DFT results

| formula | case | theory | remark | result |
|---|---|---|---|---|
| C substituting for Si at the NiSi(212)/Si(001) interface | 1.69·10¹⁴ at./cm² | r2SCAN | another sort of site lies lower; an idealized interface; this method failed its lab check | electron barrier 0.56 eV; hole barrier 0.22 eV |
| 1L-arsenene supported on W(100) | - | r2SCAN+rVV10 with HSE06 band edges | the sheet didn't stay whole; this method failed a lab check: a barrier's change between two contacts, against spectra | electron barrier 1.013 eV; hole barrier 1.092 eV |
| amorphous AlTaO4 on 4H-SiC | - | r2SCAN with hybrid band edges | a learned potential made the glass; this method failed a lab check: barrier for electrons | electron barrier 0.514 eV |
| C substituting for Si at the NiSi$_2$(110)/Si(110) interface | 1.59·10¹⁴ at./cm² | HSE06 | another sort of site lies lower; an idealized interface; the same calculation in r2SCAN failed its lab check | electron barrier 0.51 eV; hole barrier 0.64 eV |
| a-Si$_{0.7}$Hf$_{0.3}$O$_2$/GaN insulator-semiconductor interface | - | r2SCAN with hybrid band edges | a learned potential made the glass; this method failed a lab check: barrier for electrons | electron barrier 3.221 eV |
| YGa6 on AlN(10-10) | - | r2SCAN with HSE06 band edges | this method failed its lab check | electron barrier 2.62 eV; hole barrier 2.99 eV |
| MoIr$_3$ on InGaAs$_2$(001) | - | r2SCAN with HSE06 band edges | this method failed its lab check | electron barrier -0.01 eV; hole barrier 0.52 eV |
| PtCoO$_2$(0001) [R$\bar{3}$m] on ZrS$_2$(0001) [P$\bar{3}$m1] | - | r2SCAN+rVV10 with HSE06 band edges | this method failed a lab check: a barrier's change between two metals on one substrate | electron barrier 0.32 eV; hole barrier 1.35 eV |
| P21/m MoTe2(001) on C2/c Y2SiO5(10-1) | - | r2SCAN+rVV10 with HSE06 band edges | this method failed a lab check: a barrier's change between two metals on one substrate | electron barrier 3.70 eV; hole barrier 2.86 eV |
| F interstitial at the interface between TiC(111) and 4H-SiC(000$\bar{1}$) | 3.05·10¹⁴ at./cm² | HSE06 | the cell has a built-in field; a lone dopant may differ; an idealized interface; the same calculation in r2SCAN failed its lab check on Si and Ge | electron barrier 1.17 eV; hole barrier 1.97 eV |
| Mo(110) deposited on InTaO$_4$(010) | - | r2SCAN+rVV10 with HSE06 band edges | - | electron barrier 1.07 eV |
| AuGa on Si(111) | - | r2SCAN with HSE06 band edges | this method failed its lab check | electron barrier 0.75 eV; hole barrier 0.37 eV |
| NiMnSb(110) [F$\bar{4}$3m] on InGaP$_2$(100) [P$\bar{4}$m2] [zincblende (110)] | - | r2SCAN+rVV10 with HSE06 band edges | this method failed a lab check: a barrier's change between two metals on one substrate | electron barrier 0.68 eV; hole barrier 1.10 eV |
| LaCu$_2$ on 4H-SiC(000$\bar{1}$) | - | r2SCAN with HSE06 band edges | this method failed its lab check | electron barrier 2.53 eV; hole barrier 0.61 eV |
| 1L-arsenene supported on TaSe$_2$ | - | r2SCAN+rVV10 with HSE06 band edges | this method failed a lab check: a barrier's change between two contacts, against spectra | electron barrier 1.677 eV; hole barrier 0.428 eV |
| Sr on ZnSe(110) | - | r2SCAN with HSE06 band edges | this method failed a lab check: a barrier's change between two contacts on one III–V crystal; this method failed a lab check: a barrier's change between two nitrides or other such compounds on Si or Ge | electron barrier 0.67 eV; hole barrier 1.62 eV |
| monolayer ZrNCl on 1T-TaSe2 | - | r2SCAN+rVV10 with HSE06 band edges | this method failed a lab check: a barrier's change between two contacts, against spectra | electron barrier 0.421 eV; hole barrier 2.46 eV |
| Pt$_2$Te$_3$(0001) [R$\bar{3}$m] on SnSe$_2$(0001) [P$\bar{3}$m1] | - | r2SCAN+rVV10 with HSE06 band edges | this method failed a lab check: a barrier's change between two metals on one substrate | electron barrier 0.43 eV; hole barrier 0.84 eV |
| Ba on AlGaN$_2$(000$\bar{1}$) | - | r2SCAN with HSE06 band edges | this method failed its lab check | electron barrier 2.35 eV; hole barrier 1.84 eV |
| 1L-WSi$_2$N$_4$ supported on Bi(01$\bar{1}$2) | - | r2SCAN+rVV10 with HSE06 band edges | this method failed a lab check: a barrier's change between two contacts, against spectra | electron barrier 1.026 eV; hole barrier 1.668 eV |
| Ni(001) deposited on ScN(001) | - | r2SCAN+rVV10 with HSE06 band edges | - | electron barrier -0.02 eV |
| TiSi on H-terminated diamond(111) | - | r2SCAN with HSE06 band edges | this method failed its lab check | electron barrier 4.70 eV; hole barrier 0.60 eV |
| 1L-Sb$_2$Te$_3$ supported on Au(100) | - | r2SCAN+rVV10 with HSE06 band edges | this method failed a lab check: a barrier's change between two contacts, against spectra | electron barrier -0.092 eV; hole barrier 0.826 eV |
| MoP on β-Ga$_2$O$_3$(010) | - | r2SCAN with HSE06 band edges | this method failed its lab check | electron barrier 0.07 eV; hole barrier 4.12 eV |
| a-Zn$_{0.8}$Si$_{0.2}$O$_{1.2}$/GaN insulator-semiconductor interface | - | r2SCAN with hybrid band edges | a learned potential made the glass; this method failed a lab check: barrier for electrons | electron barrier 0.42 eV |
| Pd$_2$Si on Ge(111) | - | r2SCAN with HSE06 band edges | - | electron barrier 0.67 eV; hole barrier -0.01 eV |
| amorphous Si0.9Ca0.1O1.9 on 4H-SiC | - | r2SCAN with hybrid band edges | a learned potential made the glass; this method failed a lab check: barrier for electrons | electron barrier 2.841 eV |
| TiSi on Si(100), with interfacial S | - | r2SCAN with HSE06 band edges | this method failed its lab check | electron barrier 0.47 eV; hole barrier 0.65 eV |
| a-Be$_{0.8}$Ti$_{0.2}$O$_{1.2}$/4H-SiC insulator-semiconductor interface | - | r2SCAN with hybrid band edges | a learned potential made the glass; this method failed a lab check: barrier for electrons | electron barrier 0.57 eV |
| Nb$_3$In on 4H-SiC(000$\bar{1}$) | - | r2SCAN with HSE06 band edges | this method failed its lab check | electron barrier 1.73 eV; hole barrier 1.41 eV |
| CuMnAs(001) [P4/nmm] on Nb$_2$Se$_9$(001) [P$\bar{1}$] | - | r2SCAN+rVV10 with HSE06 band edges | this method failed a lab check: a barrier's change between two metals on one substrate | electron barrier 0.61 eV; hole barrier 0.87 eV |
| 1L-GeS supported on CoSi$_2$(110) | - | r2SCAN+rVV10 with HSE06 band edges | the sheet didn't stay whole; this method failed a lab check: a barrier's change between two contacts, against spectra | electron barrier 1.262 eV; hole barrier 1.138 eV |